Calculated properties

Within HSE06, a neutral B monovacancy (site 1 of 3) in Ga₂Al₂B₃P₇ (space group Cm) (42-atom cell, chemical potentials of the pure elements) (remark: doubtful: it includes the strain energy of another functional's geometry) is found to have an E_f of 3.18 eV. Within r2SCAN, Pt incorporated on the Ni sublattice in Co₄NiSi₅ (space group P4/m) (1 in every 4 substituted) (remark: doubtful: the cells may differ in a second way, such as a distortion that only some of them made, so their differences needn't come from the stated change) is found to have a lattice constant a of 6.303 Å, a unit-cell parameter c of 2.702 Å, an average bond length at the dopant site (14 nearest neighbors) of 2.658 Å and a relative change in volume per atom of 1.775 %. In₂Ga₂AlSb₅ (space group I4̄m2) was studied in r2SCAN, where its calculated width of the largest electronic gap close to E_F equals 0.421 eV and its calculated gap between the highest occupied and lowest unoccupied levels equals 0.421 eV. Mg₂SnGeN₄ (space group Pc) was studied in WC (remark: doubtful: it includes the strain energy of another functional's geometry), where its E_form equals -0.55 eV atom⁻¹. In₃Ga₃S₂Te₄ (space group Cm) was studied in r²SCAN+D3(BJ), where its directional harmonic mean hole mass ⟨1/m_h*⟩⁻¹ equals 0.664 m0. Ba₇Al₄Ge₉ (space group Fmm2) was studied in r2SCAN, where its lattice constant a equals 10.39 Å, its b-axis lattice constant equals 25.77 Å and its unit-cell parameter c equals 8.712 Å. a (110)-oriented Ti₂MoNi surface (space group P4/mmm) (t_film = 4.4 Å) was studied in HSE06, where its density of states within about 0.2 eV of the Fermi energy equals 0.707 states/eV per atom. HfPtNi4 (space group F-43m) was studied in PBEsol+DMFT, where its long-time d-shell moment in the paramagnet (maximum over sites) equals 0.142 Bohr magnetons and its largest instantaneous d-electron local moment equals 1.026 Bohr magnetons. Within PBEsol, Si incorporated on the Sb sublattice in Au₅AgSb (space group P4/mmm) (1 in every 4 substituted) (remark: doubtful) is found to have a density of states within about 0.4 eV of the Fermi energy of 0.347 states/eV per atom. Within HSE06+D3(BJ), Sb incorporated on the Se sublattice (4-fold site) in Te₃Se₄ (space group C2/m) (1 in every 20 substituted) is found to have a calculated gap between the highest occupied and lowest unoccupied levels of 0.000 eV. W substituting for Ta (site 2 of 2) in TaSi2C3 (space group Cm) (1 in 6) was studied in r2SCAN, where its density of states within about 0.4 eV of the Fermi energy equals 0.230 states/eV per atom. a (110)-oriented HfCrFeAl surface (space group F4̄3m) (t_film = 4.3 Å) was studied in PBEsol, where its WF equals 4.11 eV.